Calculated properties

crystal	symmetry	system	functional	remark	result
orthorhombic Hf0.5Zr0.5O2(100) on amorphous SiO2	-	Hf atom (bonded to 6 O at 1.95 to 2.32 Å; 2.7 Å from the defect's centre; 1.3 Å into the orthorhombic Hf0.5Zr0.5O2 from the interface) at an O vacancy (charge +2; 3.0 Å into the orthorhombic Hf0.5Zr0.5O2 from the interface) in a stack	PBEsol ΔSCF on HSE06 geometries	atoms' shifts narrowly missed their lab check; one small model of the interface; the alloy is an ordered stand-in; the frozen core made Hf's shifts 21% too large in test molecules	defect-induced shift in the Hf 4f binding energy of the same atom 0.24 eV; contribution of initial-state effects to the hafnium 4f XPS shift compared with the same atom without the defect 0.24 eV; final-state (screening) contribution to the Hf 4f binding energy shift relative to the same atom in the defect-free structure 0.00 eV
a-HfO₂ on monolayer WSe₂	-	Hf atom (bonded to 6 O at 1.97 to 2.25 Å and 1 F at 2.13 Å; bonded to the added F; 2.3 Å into the amorphous HfO2 from the interface) at an O dangling bond (backed by two Hf) with F in place of the O (charge 0; 1.4 Å into the amorphous HfO2 from the interface) in a stack	r2SCAN ΔSCF on HSE06+D3(BJ) geometries	atoms' shifts narrowly missed their lab check; one small model of the interface; the frozen core made Hf's shifts 21% too large in test molecules	defect-induced shift in the Hf 4f binding energy of the same atom 0.14 eV
Pt(111)/monoclinic HfO₂(010)/Pt(111) stack	-	Hf atom (bonded to 5 O at 1.99 to 2.22 Å, 1 H at 2.31 Å and 1 Pt at 3.00 Å; bonded to the added H; 3.0 Å into the monoclinic HfO2(010) from the electrode's outer plane) at H on O's site (1.7 Å into the monoclinic HfO2(010) from the electrode's outer plane) in a stack	r2SCAN ΔSCF	atoms' shifts narrowly missed their lab check; one small model of the interface; the frozen core made Hf's shifts 21% too large in test molecules	defect-induced shift in the Hf 4f binding energy of the same atom 0.20 eV
a-HfO₂ on monolayer MoS₂	-	Hf atom (bonded to 7 O at 2.01 to 2.73 Å; 2.5 Å from the defect's centre; 5.3 Å into the amorphous HfO2 from the interface) at an O vacancy (charge +2; 5.1 Å into the amorphous HfO2 from the interface) in a stack	PBEsol ΔSCF on HSE06+D3(BJ) geometries	atoms' shifts narrowly missed their lab check; one small model of the interface; includes a wider rearrangement of the stack; the frozen core made Hf's shifts 21% too large in test molecules	defect-induced shift in the Hf 4f binding energy of the same atom 0.56 eV; contribution of initial-state effects to the hafnium 4f XPS shift compared with the same atom without the defect 0.56 eV; final-state (screening) contribution to the Hf 4f binding energy shift relative to the same atom in the defect-free structure 0.00 eV
(010)-oriented monoclinic HfO₂ between (110)-oriented molybdenum electrodes with an additional 5.6 oxygen atoms per square nanometre	-	Hf atom (bonded to 6 O at 2.04 to 2.23 Å; 2.1 Å from the defect's centre; 3.2 Å into the monoclinic HfO2(010) from the electrode's outer plane) at an O vacancy (4.4 Å into the monoclinic HfO2(010) from the electrode's outer plane) in a stack	PBEsol ΔSCF on r2SCAN geometries	atoms' shifts narrowly missed their lab check; one small model of the interface; the frozen core made Hf's shifts 21% too large in test molecules	defect-induced shift in the Hf 4f binding energy of the same atom -0.49 eV; contribution of initial-state effects to the hafnium 4f XPS shift compared with the same atom without the defect -0.26 eV; final-state (screening) contribution to the Hf 4f binding energy shift relative to the same atom in the defect-free structure -0.23 eV
a-HfO₂-coated a-InGa₃Zn₂O₈	-	Hf atom (bonded to 6 O at 2.01 to 2.25 Å and 1 F at 2.20 Å; bonded to the added F; 0.2 Å into the amorphous HfO2 from the interface) at an O vacancy with added 2 F (charge +2; 1.5 Å into the amorphous HfO2 from the interface) in a stack	r2SCAN ΔSCF on HSE06 geometries	atoms' shifts narrowly missed their lab check; one small model of the interface; includes a wider rearrangement of the stack; the frozen core made Hf's shifts 21% too large in test molecules	defect-induced shift in the Hf 4f binding energy of the same atom 0.41 eV
β-Si₃N₄	-	vacancy-hafnium pair (V_{N}–Hf_{Si}), charge -1, on the N site with 3 Si at 1.73 Å, atom: Hf with 4 N at 2.05 to 2.79 Å and 2 Si at 2.55 to 2.63 Å, part of the defect	r2SCAN ΔSCF	such values missed their lab check, which had only other elements; the frozen core may make Hf's shifts 10 to 20% too large	Hf 4f core-level shift with respect to Hf_Si in the 0 charge state -1.35 eV; initial-state Hf 4f binding-energy shift with respect to the Hf_Si defect with charge 0 -0.98 eV; final-state screening term in ΔEB(Hf 4f) relative to Hf_Si(q = 0) -0.37 eV
a-HfO₂-coated a-In₃GaZn₂O₈	-	Hf atom (bonded to 6 O at 2.05 to 2.14 Å; 2.3 Å from the defect's centre; 1.2 Å into the amorphous HfO2 from the interface) at an O vacancy (charge +2; 0.7 Å into the amorphous In3GaZn2O8 from the interface) in a stack	r2SCAN ΔSCF on HSE06 geometries	atoms' shifts narrowly missed their lab check; one small model of the interface; the frozen core made Hf's shifts 21% too large in test molecules	defect-induced shift in the Hf 4f binding energy of the same atom 0.46 eV
HfZrO4	Pc	C on O's site next to Y on Hf's site, polar orthorhombic phase, Hf and Zr in alternate (001) planes, charge -1, on the O site with 2 Hf at 2.12 to 2.24 Å and 2 Zr at 2.15 to 2.26 Å, atom: Hf with 6 O at 2.04 to 2.22 Å and 1 C at 2.12 Å, 2.1 Å from the defect	HSE06 ΔSCF on r2SCAN geometries	such values missed their lab check, which had only other elements; the frozen core may make Hf's shifts 10 to 20% too large	ΔEB(Hf 4f) relative to the perfect crystal -1.03 eV
metal-insulator-metal stack of monoclinic (010) HfO₂ with (001) TiN electrodes and an additional oxygen dose of 7.5 × 10¹⁴ atoms/cm²	-	Hf atom (bonded to 6 O at 1.94 to 2.23 Å; 2.9 Å from the defect's centre; 3.0 Å into the monoclinic HfO2(010) from the electrode's outer plane) at H on O's site (2.0 Å into the monoclinic HfO2(010) from the electrode's outer plane) in a stack	LAK ΔSCF on r2SCAN geometries	atoms' shifts narrowly missed their lab check; one small model of the interface; includes a wider rearrangement of the stack; atoms move off their sites; the frozen core made Hf's shifts 21% too large in test molecules	defect-induced shift in the Hf 4f binding energy of the same atom 0.00 eV
a-HfO₂ on monolayer WS₂	-	Hf atom (bonded to 5 O at 2.00 to 2.29 Å and 1 Hf at 3.79 Å; 2.0 Å from the defect's centre; 5.5 Å into the amorphous HfO2 from the interface) at an O vacancy (charge 0; 4.2 Å into the amorphous HfO2 from the interface) in a stack	r2SCAN ΔSCF on HSE06+D3(BJ) geometries	atoms' shifts narrowly missed their lab check; one small model of the interface; the frozen core made Hf's shifts 21% too large in test molecules	Hf 4f core-electron binding energy shift (ΔCEBE), zeroed at the interior average of the amorphous HfO₂ film without the defect -0.76 eV
amorphous HfO2 on amorphous InGaZnO4	-	Hf atom (bonded to 5 O at 1.94 to 2.12 Å; 2.4 Å from the defect's centre; 1.2 Å into the amorphous HfO2 from the interface) at an O vacancy (charge +2; 1.8 Å into the amorphous HfO2 from the interface) in a stack	HSE06 ΔSCF	atoms' shifts narrowly missed their lab check; one small model of the interface; the frozen core made Hf's shifts 21% too large in test molecules	Hf 4f core-electron binding energy shift (ΔCEBE), zeroed at the interior average of the amorphous HfO₂ film without the defect 0.67 eV
A-La₂O₃	-	oxygen-hafnium pair (Oᵢ–Hf_{La}), charge +1, on the O site with 6 La at 2.73 Å, atom: Hf with 6 O at 2.06 to 2.24 Å, part of the defect	HSE06 ΔSCF on r2SCAN geometries	such values missed their lab check, which had only other elements; the frozen core may make Hf's shifts 10 to 20% too large	Hf 4f core-level shift with respect to Hf_La in the +1 charge state 0.08 eV
(001) silicon with HfO₂ over an interlayer of SiO₂	-	Hf atom (bonded to 6 O at 2.06 to 2.30 Å and 1 Hf at 3.82 Å; 2.0 Å from the defect's centre; 2.2 Å into the amorphous HfO2 from the SiO2/HfO2 interface nearest the channel's upper face) at an O vacancy (charge 0; 1.1 Å into the amorphous HfO2 from the SiO2/HfO2 interface nearest the channel's upper face) in a stack	PBEsol ΔSCF on HSE06 geometries	atoms' shifts narrowly missed their lab check; one small model of the interface; without the defect, a final state kept from drawing electrons into an empty level; a final state kept from drawing electrons into an empty level; the frozen core made Hf's shifts 21% too large in test molecules	defect-induced shift in the Hf 4f binding energy of the same atom -0.40 eV; contribution of initial-state effects to the hafnium 4f XPS shift compared with the same atom without the defect 0.01 eV; final-state (screening) contribution to the Hf 4f binding energy shift relative to the same atom in the defect-free structure -0.41 eV
m-HfO₂(001)/a-SiO₂ heterostructure	-	Hf atom (bonded to 6 O at 1.91 to 2.20 Å; 6.0 Å from the defect's centre; 1.7 Å into the monoclinic HfO2 from the interface) at interstitial H (charge -1; 4.2 Å into the monoclinic HfO2 from the interface) in a stack	PBEsol ΔSCF on HSE06 geometries	atoms' shifts narrowly missed their lab check; one small model of the interface; the frozen core made Hf's shifts 21% too large in test molecules	defect-induced shift in the Hf 4f binding energy of the same atom -0.13 eV; contribution of initial-state effects to the hafnium 4f XPS shift compared with the same atom without the defect -0.12 eV; final-state (screening) contribution to the Hf 4f binding energy shift relative to the same atom in the defect-free structure -0.01 eV
HfO₂ on (001)-oriented Si	-	Hf atom (bonded to 5 O at 1.99 to 2.29 Å and 1 Si at 3.15 Å; 3.2 Å from the defect's centre; 2.3 Å into the amorphous HfO2 from the interface) at a Si dangling bond (backed by three Si) (charge -1; 0.3 Å into the Si from the interface) in a stack	r2SCAN ΔSCF on HSE06 geometries	atoms' shifts narrowly missed their lab check; one small model of the interface; without the defect, a final state kept from drawing electrons into an empty level; the frozen core made Hf's shifts 21% too large in test molecules	defect-induced shift in the Hf 4f binding energy of the same atom -0.28 eV
a-HfO₂-coated a-Al₂O₃	-	Hf atom (bonded to 1 H at 1.99 Å and 6 O at 2.09 to 2.20 Å; bonded to the added H; 1.4 Å into the amorphous HfO2 from the interface) at an O vacancy with added H (charge -1; 0.3 Å into the amorphous HfO2 from the interface) in a stack	r2SCAN ΔSCF on HSE06 geometries	atoms' shifts narrowly missed their lab check; one small model of the interface; includes a wider rearrangement of the stack; the frozen core made Hf's shifts 21% too large in test molecules	Hf 4f core-electron binding energy shift (ΔCEBE), zeroed at the interior average of the amorphous HfO₂ film without the defect -0.30 eV
orthorhombic Hf0.5Zr0.5O2 between W(001) electrodes with 6.0 more O per nm²	-	Hf atom (bonded to 6 O at 2.01 to 2.20 Å and 1 H at 2.30 Å; bonded to the added H; 3.0 Å into the orthorhombic Hf0.5Zr0.5O2 from the electrode's outer plane that the polarization points away from) at interstitial H (0.9 Å outside the electrode's outer plane that the polarization points away from) in a stack	PBEsol ΔSCF on r2SCAN geometries	atoms' shifts narrowly missed their lab check; one small model of the interface; the stack has a lower, rebuilt form; the frozen core made Hf's shifts 21% too large in test molecules	defect-induced shift in the Hf 4f binding energy of the same atom 0.00 eV; contribution of initial-state effects to the hafnium 4f XPS shift compared with the same atom without the defect 0.03 eV; final-state (screening) contribution to the Hf 4f binding energy shift relative to the same atom in the defect-free structure -0.03 eV